compound; symmetry; case; measured; theory; result
Ce2ScLuO6; P3m1; -; -; GGA-PBE; "volumetric mass density 7.045 g/cm3; average nearest-neighbour interatomic distance 2.235 Å; lattice parameter a 3.700 Å; c lattice constant 11.86 Å; average distance from the Ce site to its first coordination shell 2.426 Å"
CuAu-ordered Ga2SbAs; -; -; -; r²SCAN; "volumetric mass density 5.425 g/cm3; average nearest-neighbour interatomic distance 2.529 Å; lattice parameter a 4.175 Å; c lattice constant 5.902 Å; mean distance d_avg of the 4 nearest atoms from the Sb site 2.616 Å"
Tl2SnPbI6; P4/m; -; -; GGA-PBE; "volumetric mass density 5.346 g/cm3; average nearest-neighbour interatomic distance 3.275 Å; lattice parameter a 8.597 Å; c lattice constant 6.288 Å; mean distance d_avg of the 4 nearest atoms from the Tl site 3.746 Å"
Hf2S2SeTe; P3m1; -; -; PBE+D3(BJ); "volumetric mass density 7.271 g/cm3; average nearest-neighbour interatomic distance 2.631 Å; lattice parameter a 3.604 Å; c lattice constant 12.74 Å; mean distance d_avg of the 6 nearest atoms from the Hf site 2.676 Å"
InB2N3; P3m1; -; -; rev-vdW-DF2; "volumetric mass density 4.589 g/cm3; average nearest-neighbour interatomic distance 1.778 Å; lattice parameter a 2.648 Å; c lattice constant 21.27 Å; average distance from the In site to its first coordination shell 2.288 Å"
TiNb7N8; P2/m; -; -; GGA-PBEsol; "volumetric mass density 8.153 g/cm3; average nearest-neighbour interatomic distance 2.153 Å; lattice parameter a 5.330 Å; lattice constant b 3.063 Å; c lattice constant 10.27 Å; conventional unit cell angle β 100.2 deg"
Mo2ZrVSe8; P-3m1; -; -; rVV10; "volumetric mass density 6.038 g/cm3; average nearest-neighbour interatomic distance 2.607 Å; lattice parameter a 3.526 Å; c lattice constant 24.66 Å; mean distance d_avg of the 6 nearest atoms from the Mo site 2.606 Å"
Ca2LaGeP; P4mm; -; -; r²SCAN; "volumetric mass density 3.230 g/cm3; average nearest-neighbour interatomic distance 2.804 Å; lattice parameter a 4.862 Å; c lattice constant 7.019 Å; mean distance d_avg of the 5 nearest atoms from the Ge site 2.780 Å"
CuCoAl2; Fm-3m; -; -; GGA-PBEsol; "volumetric mass density 6.048 g/cm3; average nearest-neighbour interatomic distance 2.506 Å; lattice parameter a 5.787 Å; mean distance d_avg of the 8 nearest atoms from the Cu site 2.506 Å"
Li2VSe2; P-4m2; spins alternating (100) planes; -; GGA-PBEsol; "volumetric mass density 3.646 g/cm3; average nearest-neighbour interatomic distance 2.505 Å"
InSe; Pnnm; -; InSe (phase not stated): density = 5.55 g/cm³; GGA-PBE; "volumetric mass density 5.589 g/cm3; average nearest-neighbour interatomic distance 2.675 Å; lattice parameter a 4.948 Å; lattice constant b 11.12 Å; c lattice constant 4.186 Å; mean distance d_avg of the 3 nearest atoms from the Se site 2.704 Å"
hexagonal YAlO3; -; -; "a = 3.678, c = 10.52 Å (hexagonal); YAlO3 (Pnma): density = 5.37 g/cm³ (298 K, Ce-activated)"; GGA-PBE; "volumetric mass density 4.536 g/cm3; average nearest-neighbour interatomic distance 1.946 Å; lattice parameter a 3.476 Å; c lattice constant 11.47 Å; smallest separation between any aluminum atom and another atom 1.820 Å"